Computed values

When gaseous WOCl3 (name: trichlorooxotungsten) is calculated with ωB97X-D3(BJ), the charge on the W atom from Hirshfeld population analysis (HPA) is 0.63 e, the charge on the O atom from Hirshfeld population analysis (HPA) is -0.28 e, the Hirshfeld q_min(Cl) is -0.13 e, the maximum Hirshfeld atomic charge q_max(Cl) is -0.10 e, the Hirshfeld spin density on W is 0.75 and the Hirshfeld spin density on O is -0.01. When polar orthorhombic (Pca21) Hf0.5Zr0.5O2 with Mg on 3.12% of the cation sites and compensating vacancies on 1.56% of the O sites (stress-free, one quasi-random Zr16Hf15MgO63 cell, uniform polarization reversal through the tetragonal structure) is calculated with HSE06 on r²SCAN+rVV10 geometries, the calculated band gap (at the transition state) is 5.60 eV. We ran CCSD(T)//ωB97X-D3(BJ) on the gas-phase ion-pair formation e⁻ + GeMe(vinyl) → Ge(vinyl)⁺ + CH3⁻ + e⁻ (remark: not checked against measurements) and found that its thermochemical threshold at 0 K is 9.59 eV. We ran r²SCAN+rVV10 on the reaction Mo(NMe2)4 → C8H23MoN4* + H* (by C-H scission, on the surface's metal atoms; Mo(NMe2)4 = tetrakis(dimethylamido)molybdenum) at a full inhibitor layer of butanethiol (bound by BuSH → C4H9S* + ½ H2; 5.6 per nm²) on bare (100) face of TiN (1.78 nm² surface unit cell) (remark: not checked against measurements; from a constrained structure, not a true saddle; its electronic state is in doubt; the reference layer relaxed to a lower form) and found that its TS energy relative to separated reactants is 5.64 eV, its activation barrier relative to the adsorbed state is 6.22 eV and its transition-state energy difference between the inhibited and uninhibited surfaces (inhibited − uninhibited, each at its best site) is 8.60 eV. When gaseous CCl2I2 (name: dichlorodiiodomethane) is calculated with ωB97M-V//ωB97X-D3(BJ), the I(5p) character of the attached electron's orbital at the anion's equilibrium geometry is 58 %, the C(2p) character of the attached electron's orbital at the anion's equilibrium geometry is 17 %, the C(2s) character of the attached electron's orbital at the anion's equilibrium geometry is 12 %, the Cl(3p) character of the attached electron's orbital at the anion's equilibrium geometry is 8 % and the rms radius of the added electron's orbital at the anion equilibrium geometry is 2.3 Å. When near-interfacial V_O defect with one H atom added, a-HfO2 on a-In2O3 (0.6 Å deep in a-In2O3, measured from interface 1) is calculated with TASK (remark: one site in one model; the glass itself may hold the carrier; the passivant doesn't stay bonded at the defect; includes a wider rearrangement of the stack; the same calculation in HSE06 missed its lab check), the +3/+1 trap level above the valence band edge of amorphous In2O3 is 1.71 eV. We ran rev-vdW-DF2//r²SCAN+rVV10 on the reaction WCl5 → WCl4* + Cl* at a full inhibitor layer of acetic acid (bound by AcOH → C2H3O2* + ½ H2; 7.4 per nm²) on bare W(110) (1.48 nm² cell) (remark: not checked against measurements; from a constrained structure, not a true saddle; the adsorbed precursor is ionized, so this holds only at about one per cell) and found that its activation barrier relative to the adsorbed state is 5.41 eV. When Al in place of one Ni atom 4.0 Å below the ferromagnetic Ni(111) surface is calculated with r²SCAN+rVV10 on rescaled rev-vdW-DF2 geometries (remark: the same calculation in rev-vdW-DF2 missed its lab check on pure metals), the formation energy of substitutional Al on the Ni site, referenced to solid Al and ferromagnetic solid Ni is -1.44 eV. When gaseous RhOI2⁺ (triplet, rearranged, cation of: diiodooxorhodium) is calculated with ωB97X-D3(BJ), the E_ZPE is 0.106 eV. We ran r²SCAN on an O atom (bonded to 1 In and 2 Ga; 3.03 Å from the defect) at an O vacancy (charge 0; the missing O was bonded to 2 In and 2 Zn; nearest metals In at 1.6 Å, In at 1.9 Å, Zn at 2.4 Å, Zn at 3.1 Å and Ga at 3.6 Å) in low-density a-InGaZnO4 model with ρ = 5.53 g·cm⁻³ (remark: such values missed their lab check; a learned potential made the glass) and found that its ¹⁷O QCC (C_Q) is 5.99 MHz and its electric-field-gradient (EFG) asymmetry η is 0.32. We ran r²SCAN-D4/SMD//B3LYP-D4 with no outer waters and a literature proton hydration energy on the aqueous equilibrium [TaO(OH)3(H2O)2] + H3P2O7⁻ + H⁺ ⇌ [Ta(H2P2O7)(OH)3(H2O)] + 2 H2O (ligand, in any protonation state: pyrophosphate) (remark: not checked against measurements, and ωB97M-V/SMD's mean absolute error on binding constants is 8.1 log units) and found that its decimal logarithm of the equilibrium constant K at 25 °C is 15.6. When [Fe(C4H3O6)(H2O)3](aq) (octahedral, sextet, ligand bound by 1 alcohol O and 2 carboxyl O, protonated at alcohol O; ligand, in any protonation state: L-tartrate) is calculated with ωB97M-V/SMD//B3LYP-D4 with no outer waters, the energy of the highest occupied molecular orbital is -9.605 eV, the E_LUMO (possibly a diffuse state) is -1.032 eV, the continuum solvation energy is -275.1 kJ/mol and the electric dipole moment is 24.11 D.